Simulation summary

transition-state theory on rev-vdW-DF2//r²SCAN+rVV10 (no better than guessing on published processes) predicts that the initial uptake of tricarbonyl(trimethylenemethane)ruthenium after the inhibitor butanethiol (100 Pa; a full layer wherever it stays) on disordered RuO2 layer on Ru(0001), with 3.8 OH per nm² (a model of ruthenium's native oxide) versus amorphous SiO2 with 4.1 OH per nm² (at 10 Pa precursor) (remark: this method missed its lab check on sticking probabilities; first steps on ideal surfaces, not a film's selectivity; one patch of a glass that a learned potential made; the reference surface relaxed to a lower form; the slab has a lower form; this approach missed its lab check on selectivity; uptake on oxidised Ru may be too low) has a log10(rate on oxidised Ru / rate on SiO₂) at 150 °C of -14.0.